{"formula": "hexagonal BaSe₃V", "xc": "DFT (PBE)", "crystal density [g/cm³]": 5.55, "E_compound − E_competing phases [meV/atom]": 45, "cohesion energy [eV per atom]": 4.24, "N(EF) [per eV per atom]": 0.76}
{"formula": "BaBi₃ClO₅", "sg": "Cm, No. 8", "xc": "r2SCAN+rVV10", "crystal density [g/cm³]": 7.76, "E_compound − E_competing phases [meV/atom]": 155, "cohesion energy [eV per atom]": 4.21}
{"formula": "La₂N₆NbRe", "sg": "R3, No. 146", "xc": "DFT (r2SCAN)", "crystal density [g/cm³]": 8.09, "cohesion energy [eV per atom]": 6.22}
{"formula": "CrO₃Ti", "sg": "Ibca, No. 73", "xc": "r2SCAN+U+rVV10", "crystal density [g/cm³]": 4.71}
{"formula": "Th3PN3", "sg": "P63mc", "xc": "DFT (PBE)", "crystal density [g/cm³]": 9.42, "E_compound − E_competing phases [meV/atom]": -26, "cohesion energy [eV per atom]": 7.03}
{"formula": "MnPd₂Zn", "sg": "I4/mmm, No. 139", "xc": "DFT (PBE)", "crystal density [g/cm³]": 9.47, "E_compound − E_competing phases [meV/atom]": 12, "cohesion energy [eV per atom]": 3.52, "N(EF) [per eV per atom]": 0.17}
{"formula": "ordered Hg₀.₅Zn₀.₅Te", "sg": "P4̄m2, No. 115", "xc": "DFT (r2SCAN)", "crystal density [g/cm³]": 6.80, "E_compound − E_competing phases [meV/atom]": 13, "cohesion energy [eV per atom]": 1.99}
{"formula": "AlLuSe₃", "sg": "Pnma, No. 62", "xc": "r2SCAN+rVV10", "crystal density [g/cm³]": 5.37, "E_compound − E_competing phases [meV/atom]": 20, "cohesion energy [eV per atom]": 4.81}
{"formula": "Ag₃RbSe₂", "sg": "C2/m, No. 12", "xc": "r2SCAN+rVV10", "crystal density [g/cm³]": 6.44, "E_compound − E_competing phases [meV/atom]": -12, "cohesion energy [eV per atom]": 3.13}
{"formula": "CuGaMg", "sg": "Pnma, No. 62", "xc": "DFT (r2SCAN)", "crystal density [g/cm³]": 5.51, "cohesion energy [eV per atom]": 3.00, "N(EF) [per eV per atom]": 0.30}
{"formula": "CdF₄Fe", "sg": "P2₁/c, No. 14", "xc": "r2SCAN+U", "crystal density [g/cm³]": 4.97, "E_compound − E_competing phases [meV/atom]": 31}
{"formula": "B₂CSe", "sg": "I4̄2d, No. 122", "xc": "DFT (r2SCAN)", "crystal density [g/cm³]": 4.75, "E_compound − E_competing phases [meV/atom]": 211, "cohesion energy [eV per atom]": 5.58}
{"formula": "Lu2RhAu3In2", "sg": "P-4m2", "xc": "DFT (r2SCAN)", "crystal density [g/cm³]": 13.55, "E_compound − E_competing phases [meV/atom]": 71, "cohesion energy [eV per atom]": 4.35, "N(EF) [per eV per atom]": 0.44}
{"formula": "LaOsSi₃", "sg": "I4mm, No. 107", "xc": "DFT (PBE)", "crystal density [g/cm³]": 7.43, "E_compound − E_competing phases [meV/atom]": -20, "cohesion energy [eV per atom]": 5.90, "N(EF) [per eV per atom]": 0.40}
{"formula": "ordered Sr₀.₇₅Ca₀.₂₅S", "sg": "R3̄m, No. 166", "xc": "r2SCAN+rVV10", "crystal density [g/cm³]": 3.43, "E_compound − E_competing phases [meV/atom]": 10, "cohesion energy [eV per atom]": 5.02}
{"formula": "Mn₂Sc", "sg": "Cmcm, No. 63", "xc": "DFT (r2SCAN)", "crystal density [g/cm³]": 5.12, "E_compound − E_competing phases [meV/atom]": 7, "cohesion energy [eV per atom]": 3.63, "N(EF) [per eV per atom]": 0.76}
{"formula": "AgF₆K₂Zn", "sg": "I4/m, No. 87", "xc": "r2SCAN+rVV10", "crystal density [g/cm³]": 4.22, "E_compound − E_competing phases [meV/atom]": 17, "cohesion energy [eV per atom]": 3.66}
{"formula": "PbGeTe2", "sg": "R3m", "xc": "r2SCAN+rVV10", "crystal density [g/cm³]": 7.29, "cohesion energy [eV per atom]": 3.27}
{"formula": "ordered Rb₀.₅Na₁.₅O", "sg": "P4/nmm, No. 129", "xc": "DFT (r2SCAN)", "crystal density [g/cm³]": 3.27, "E_compound − E_competing phases [meV/atom]": 4, "cohesion energy [eV per atom]": 2.89}
{"formula": "Li5Au4O8F", "sg": "C2/m", "xc": "DFT (r2SCAN)", "crystal density [g/cm³]": 8.08, "cohesion energy [eV per atom]": 3.69}
{"formula": "F₃OPa", "sg": "P3, No. 143", "xc": "r2SCAN+rVV10", "crystal density [g/cm³]": 5.16, "E_compound − E_competing phases [meV/atom]": 45, "cohesion energy [eV per atom]": 6.42}
{"formula": "GaLi₅O₄", "sg": "Pmmn, No. 59", "xc": "DFT (r2SCAN)", "crystal density [g/cm³]": 2.94, "cohesion energy [eV per atom]": 4.30}
{"formula": "orthorhombic SiS2", "sg": "Ibam", "xc": "DFT (r2SCAN)", "crystal density [g/cm³]": 1.92, "E_compound − E_competing phases [meV/atom]": -440, "cohesion energy [eV per atom]": 4.28, "lab value": "density = 2.02 g/cm³ (orthorhombic), cohesive energy = 4.21 eV per atom (heats of formation)"}
{"formula": "Mn3AsN", "sg": "P-4m2", "xc": "DFT (r2SCAN)", "crystal density [g/cm³]": 6.09, "cohesion energy [eV per atom]": 3.92, "N(EF) [per eV per atom]": 0.13}